compound & system & method & remark & ν̃_harm [cm^-1] \\
\hline
amorphous InGaZnO4 with 6.9 OH/nm² & band of the O-H stretch of weakly hydrogen-bonded OH bonded to Ga (one mode per cell) at the reacting site before the step O-GaMe2* + H2O → O-GaMe(OH)* + CH4 (earlier: GaMe3 binds at O-H and loses Me as CH4), in-plane cell area of 1.2 nm² & GGA-PBEsol & such values missed their lab check in r2SCAN+rVV10; one small patch, and a learned potential made the glass; noisy force constants & 3481 \\
α-cristobalite SiO2(101) surface with 4.9 single silanol groups per nm² & band of the rock of CH2 bonded to two C (the highest in wavenumber of 5 such; one mode per cell) at the reacting site after the step O-H* + Ir(EtCp)(cod) → O-Ir(cod)* + EtCpH (cod = 1,5-cyclooctadiene), in-plane cell area of 1.6 nm² & GGA-PBEsol & such values missed their lab check in r2SCAN+rVV10; another conformer than in r2SCAN+rVV10; the product may have lower forms & 1048 \\